Simulation summary

- MoFr2OBr5 (I4mm, #107), same cell size and shape as Fr2MoOCl5: hybrid DFT (HSE06) maximum atom-resolved spin moment 0.477 μ_B
- Ag2CrInO4 (C2/m): r2SCAN0 (remark: not the ground state) maximum atom-resolved spin moment 2.925 μ_B
- MnTiF6 (Fm-3m), +2% uniaxial strain along [111], other dimensions held: DFT (PBEsol) maximum atom-resolved spin moment 4.332 μ_B, E_strained − E_unstrained 1.884 meV atom⁻¹, uniaxial stress (tension positive) 1.937 GPa
- MoCs2Cl4Br2 (I4/mmm, #139): DFT (r2SCAN) maximum atom-resolved spin moment 1.504 μ_B